{"formula": "NiB contact to Si(111)", "xc": "r2SCAN meta-GGA", "interface energy [J/m²]": 0.18}
{"formula": "NiSi contact to BAs(110)", "xc": "r2SCAN meta-GGA", "interface energy [J/m²]": 0.53}